Simulation summary

* D03 triiron silicide, neutral vacancy on the iron sublattice (next to 8 Fe), supercell size: 32 atoms: LDA mean outward shift of the defect site's first shell of neighbours 0.000 Å, largest shift of a host atom 0.032 Å
* chalcopyrite magnesium silicon nitride, neutral silicon antisite on the nitrogen site, supercell size: 32 atoms: LDA net spin moment of the cell 0.999 μB, largest spin moment on one atom 0.661 μB
* Li3AgPCl(11-20) surface (space group R3m), 7.1-Å-thick slab: WC electron affinity 2.6 eV
* BaPtSi3 (space group I4mm): PBE density of states within about 0.4 eV of the Fermi level 0.323 states/eV per atom